Simulation summary

HSE run on peroxide-type STH defect (q = +2) in a-InGaZnO (In/Ga/Zn = 5/1/3), within a few Å of an O site at the valence band maximum, originally coordinated to three Zn (1.90, 1.94, 1.95 Å) and one In (2.64 Å) (remark: a learned potential made the glass; not checked against measurements, and a related check on crystals missed; a single hole may be bound too weakly; one site in one model) finished: correlation energy U = -0.42 eV
HSE06 (relaxed in HSE06) run on interstitial oxygen in amorphous gallium zinc oxide (Ga:Zn = 5:1), at a site where it rests at charge 0 as a peroxide ion, with O bonded to Ga at 1.90 Å, Ga at 2.23 Å, Zn at 2.36 Å, and O bonded to Ga at 1.96 Å, Ga at 2.08 Å (remark: a learned potential made the glass; not checked against measurements, and a related check on crystals missed; one site in one model) finished: correlation energy U = -0.72 eV
DD-PBE0 run on amorphous indium zinc oxide (In:Zn = 1:5) with self-trapped holes forming a peroxide defect of charge +2, within a few angstroms of a valence-band-edge oxygen atom, originally with zinc neighbors at 1.93, 1.94, 1.97 and 2.49 Å (remark: a learned potential made the glass; not checked against measurements, and a related check on crystals missed; a single hole may be bound too weakly; one site in one model) finished: correlation energy U = -0.96 eV
DD-PBE0 run on N on O's site in amorphous In-Ga-Zn oxide (In:Ga:Zn = 3:1:2), at an O site originally bonded to Zn at 1.93 Å, In at 2.17 Å, Zn at 2.22 Å, In at 2.26 Å (remark: a learned potential made the glass; not checked against measurements, and a related check on crystals missed; a single hole may be bound too weakly; one site in one model) finished: correlation energy U = 0.12 eV